Simulation summary

At the DFT (r2SCAN) level, P at the Cu(111)/TaN(0001) coincidence interface with Ta-terminated WC-type TaN (interfacial solute density of one atom per 0.66 nm², 4:3 surface cells in coincidence at 30°, TaN side strained by -0.6% and -0.6%) (remark: not checked against measurements; an idealized interface, with no sites tried inside the TaN; the host has moments that may be an artifact; the conductor would break within itself first) shows a free-surface segregation energy from a substitutional site in bulk Cu (negative if bound) (solute on the TaN fracture surface) of -2.68 eV. According to transition-state theory on optB88-vdW//r2SCAN+rVV10, the reaction O-H* + HfCp(NMe2)3 → O-Hf(C5H5)(NMe2)2* + HNMe2 (HfCp(NMe2)3 = (cyclopentadienyl)tris(dimethylamido)hafnium) at a full inhibitor layer of butyltrihydroxysilane (bound by Si(nBu)(OH)3 + H* → SiC4H11O2* + H2O; 2.8 per nm²), less one molecule per cell, on amorphous SiO2 with 4.1 OH per nm² (1.45 nm² cell, gas at 10 Pa) (remark: not checked against measurements; one patch of a glass that a learned potential made; the slab has a lower form; with estimated vibrations) has a log10 of the rate constant of the reaction from the adsorbed state in s⁻¹ (250 °C) of 12.2.